Q: What does RPBE//r2SCAN+rVV10 give for the reaction O-H* + Si(OEt)4 → O-Si(OEt)3* + EtOH (first ligand exchange) on a-InGaZnO₄ surface, OH coverage 6.9 nm⁻² (cell cross-section 1.16 nm² parallel to the surface) (remark: r2SCAN+rVV10 missed its lab check on barriers; one patch of a glass that a learned potential made)?
A: The reverse barrier (largest rise from a minimum to a saddle) is 1.32 eV.

Q: What does rev-vdW-DF2//r2SCAN+rVV10 give for the reaction NH* → N* + H* (decomposition of an adsorbed fragment; the group's H moves to a surface Ge atom that is two bonds from its site) bridging the two atoms of one dimer (Ge and Ge) on otherwise bare Ge(001)-(2×1) (cell cross-section 2.56 nm² parallel to the surface) (remark: r2SCAN+rVV10 missed its lab check on barriers; a state with two lone dangling bonds may have a lower, spin-polarized form; its electronic state is in doubt; other bonds change too; the forward barrier counts from a state in which a bond has already changed; the surface rearranged as it relaxed)?
A: The reverse barrier is 0.74 eV.

Task: estimate the RPBE result for a germanium dangling bond back-bonded to three germanium atoms near the interface of HfO₂ with Ge(001) (0.7 Å into the Ge from interface 2, the lower (001) face of Ge against HfO2, total charge 0, reaction: Ge-H + H′2 → Ge-H′ + HH′) (remark: one path at one site in one model; an end point may not be fully relaxed; more than one step, with one saddle converged; not checked against measurements).
Answer: reverse barrier 1.10 eV

Q: What does rev-vdW-DF2//r2SCAN+rVV10 give for the reaction Mg(C5H5)2(g) + NH2* → NH(MgC5H5)* + C5H6(g) (exchange with a surface group; the two bonds swap partners) at a surface Ga atom on otherwise clean Al0.25Ga0.75N(10-10) (a neighbouring N bears H, 1.29 nm² cell) (remark: not checked against measurements; a higher saddle may lie on the way; crowded by its periodic images; one random arrangement of the alloy; the saddle covers only a later part of the step; the saddle covers only part of the step)?
A: The reverse barrier (from the adsorbed products) is 0.63 eV.

Task: estimate the HSE06 result for an O vacancy near the interface of SiO₂ on Si₀.₅Ge₀.₅(001) at the in-plane lattice constant of Si (0.9 Å into the Si0.5Ge0.5 from interface 1, total charge 0, reaction: Si-Si + HF → Si-F + H-Si) (remark: one path at one site in one model; not checked against measurements).
Answer: reverse barrier 2.40 eV

Task: estimate the RPBE//r2SCAN+rVV10 result for the reaction Ga(CH3)3(g) → Ga(CH3)2* + CH3* (dissociative adsorption) at two atoms of one trimer (bare As and bare As) on InAs(111)B-2×2 free of foreign adsorbates (cell cross-section 1.92 nm² parallel to the surface) (remark: r2SCAN+rVV10 missed its lab check on barriers; other bonds change too).
Answer: reverse barrier 0.74 eV

Task: estimate the r2SCAN+rVV10 result for the etch step (*C)SiF3 + HF(g) + H2O(g) → *CH + H2O(g) + SiF4(g) (HF breaking the last Si-C back bond, with H2O as the proton's relay; once the site has reacted with 2 HF) on 4H-SiC(0001), with one H on each top Si atom (0.98 nm² cell) (remark: this method missed its lab check on barriers; a barrierless path may exist; a higher saddle may lie on the way; a lower path may exist; may include the relief of strain in an etched pit; on the hexagonally stacked one of this polytype's two terraces; the saddle covers only a later part of the step; the saddle covers only part of the step).
Answer: reverse barrier (from the adsorbed products) 4.29 eV

Q: What does r2SCAN+rVV10 give for a Ga DB backed by three N atoms near the GaN(0001)/HfO₂ interface (0.7 Å into the GaN from interface 1, the Ga face, (0001), of GaN against HfO2, total charge 0, reaction: Ga• + H2O → Ga-OH + H) (remark: one path at one site in one model; the end was held apart, and is no minimum; the released atom ends up bonded, not free; a doubtful saddle; no saddle lies above both ends; not checked against measurements)?
A: The reverse barrier is 0.00 eV.

Q: What does r2SCAN+rVV10 give for the etch step SF4(g) → F (on 2 Sr) + F (on 3 Sr and 1 Ti) + SF2 (on 2 O and 2 Sr), with the surface's Ti-O, Sr-O and Sr-O parted (SF4 breaking its S-F bond) on SrTiO₃(001) (tetragonal phase, SrO termination, no adsorbates) (simulation cell with a 1.21 nm² cross-section parallel to the surface) (remark: not checked against measurements; the path starts from an adduct; the saddle covers only a later part of the step; the saddle covers only part of the step)?
A: The reverse barrier is 2.00 eV.

Task: estimate the HSE06-D3(BJ)//r2SCAN+rVV10 result for the etch step COF2(g) → COF (on 1 Al and 1 O) + F (on 1 Al), with the surface's O-Al parted (COF2 breaking its C-F bond) on unterminated a-Al₂O₃ slab (computational cell spanning 1.11 nm² in the surface plane) (remark: not checked against measurements; one patch of a glass that a learned potential made; the path starts from an adduct; the saddle covers only a later part of the step; the saddle covers only part of the step).
Answer: reverse barrier 0.16 eV

Q: What does r2SCAN+rVV10 give for the reaction O-H* + Zr(NMe2)4 → O-Zr(NMe2)3* + HNMe2 (first ligand exchange) on hydroxylated wurtzite ZnO(10-10), with 3.0 terminal OH, 3.0 bridging OH and 3.0 H2O per nm² (1.34 nm² cell) (remark: this method missed its lab check on barriers; a barrierless path may exist; a higher saddle may lie on the way; a lower path may exist; the saddle covers only a later part of the step; the saddle covers only part of the step)?
A: The reverse barrier (from the adsorbed products) is 0.31 eV.

Task: estimate the HSE06 result for a threefold-coordinated Ge atom bonded to three Si atoms near the interface of strain-relaxed Si₀.₇₅Ge₀.₂₅(001) with SiO₂ (0.5 Å into the Si0.75Ge0.25 from interface 2, total charge +1, reaction: Ge-H + H in a bond of the channel → bare Ge + H2) (remark: one path at one site in one model; may include a change elsewhere in the stack; this method missed its lab check).
Answer: reverse barrier 0.67 eV

Q: What does RPBE//r2SCAN+rVV10 give for the etch step *ZrBr + HBr(g) → *ZrBr-Br + H (on 1 O), where Br is shared with Zr (HBr splitting its H-Br bond; once the site has reacted with 1 HBr) on m-ZrO₂(1̄11), clean surface (simulation cell with a 1.33 nm² cross-section parallel to the surface) (remark: not checked against measurements; a barrierless path may exist; a higher saddle may lie on the way; other bonds change too; the product isn't quite the equation's; the saddle covers only a later part of the step; the saddle covers only part of the step)?
A: The reverse barrier (from an intermediate) is 0.55 eV.

Q: What does RPBE//r2SCAN+rVV10 give for the reaction O-SiCl3* + H2O + pyridine → O-SiCl2(OH)* + pyridine·HCl (co-reactant's ligand exchange; following O-H* + SiCl4 → O-SiCl3* + HCl; the grafted Si is bonded to one O of the surface) on OH-terminated α-cristobalite SiO₂(101) with 4.9 OH nm⁻² as single silanols (calculated in a cell of 1.63 square nanometers) (remark: r2SCAN+rVV10 missed its lab check on barriers; a higher saddle may lie on the way; the saddle covers only a later part of the step; the saddle covers only part of the step)?
A: The reverse barrier (from the adsorbed products) is 0.78 eV.

Q: What does rev-vdW-DF2//r2SCAN+rVV10 give for the etch step (*N)(*O)2Si(NH2) + HF(g) + NH3(g) → (*N)(*O)2SiF + NH3(g) + NH3(g) (HF replacing NH2, with NH3 as the proton's relay) on a-Si₂N₂O (1.7 NH₂ nm⁻², 3.4 OH nm⁻², 3.4 NH nm⁻²) (attack on the 1.71 Å bond of the Si with pre-reaction bonds to O (1.63, 1.64 Å) and N (1.71, 1.72 Å), in a cell of 1.18 nm²) (remark: r2SCAN+rVV10 missed its lab check on barriers; a higher saddle may lie on the way; its edge-sharing tetrahedra may be unusually reactive; one patch of a glass that a learned potential made; one site of one small amorphous model; the saddle covers only a later part of the step; the saddle covers only part of the step; the saddle may be that of another motion; the surface is metastable, as it has a lower form)?
A: The reverse barrier (from the adsorbed products) is 0.86 eV.

Task: estimate the r2SCAN+rVV10 result for the ligand transfer F* + SiHCl(CH3)2 → Cl* + SiHF(CH3)2, which hands Cl to a top Pb atom (originally bonded to 7 F) on (111) crystal plane of beta-phase PbF₂, as a surface (simulation cell with a 1.35 nm² cross-section parallel to the surface) (remark: this method missed its lab check on barriers; may include a rearrangement of the surface).
Answer: reverse barrier (from the adsorbed products) 1.17 eV

Task: estimate the r2SCAN result for a Si dangling bond bonded to two Si atoms and one Ge atom near the interface of a HfO₂/SiO₂ gate stack on strained Si₀.₅Ge₀.₅(001), Si₀.₅Ge₀.₅ at the in-plane lattice constant of Si (0.5 Å into the Si0.5Ge0.5 from interface 1, the upper (001) face of Si0.5Ge0.5 against SiO2, total charge 0, reaction: Si-H → bare Si + H in a nearby bond) (remark: one path at one site in one model; the products have a lower arrangement; the same calculation in HSE06 missed its lab check).
Answer: reverse barrier 0.63 eV and reaction energy (final less initial state) 1.80 eV

Task: estimate the r2SCAN+rVV10 result for the etch step HCl(g) → Cl (on 1 Hf) + H (on 1 O), with the surface's Hf-F and Hf-F formed, and O-Hf and Hf-F parted (HCl splitting its H-Cl bond, starting over Hf and O) on fluorinated m-HfO₂(1̄11) with 18.3 F/nm² (simulation cell with a 1.31 nm² cross-section parallel to the surface) (remark: not checked against measurements; a higher saddle may lie on the way; the saddle covers only a later part of the step; the saddle covers only part of the step; the surface is metastable, as it has a lower form).
Answer: reverse barrier 0.06 eV

Q: What does r2SCAN+rVV10 give for the reaction Mg (adatom) + Ga (top layer) → Mg (top layer) + Ga (adatom) (an adatom's exchange into the top layer) on clean GaP (110) (cell cross-section 1.25 nm² parallel to the surface) (remark: not checked against measurements)?
A: The reverse barrier is 1.17 eV.

Task: estimate the r2SCAN result for a Si dangling bond (backed by two Si and one O) near the interface of La-doped HfO2/SiO2 on Si(001) (0.5 Å into the Si from interface 1, the upper (001) face of Si against SiO2, total charge +1, reaction: Si-H → bare Si + H in a nearby bond) (remark: one path at one site in one model; the same calculation in HSE06 missed its lab check).
Answer: reverse barrier 0.55 eV

Task: estimate the HISS result for an As DB (AsGaIn back-bonded) near Al₂O₃/In₀.₅Ga₀.₅As(001) with As termination (1.3 Å into the In0.5Ga0.5As from interface 1, the upper As-terminated (001) face of In0.5Ga0.5As against Al2O3, total charge 0, reaction: As-H → bare As + H on a nearby anion) (remark: one path at one site in one model; the products have a lower arrangement; not checked against measurements).
Answer: reverse barrier 0.44 eV and reaction energy (final less initial state) 1.75 eV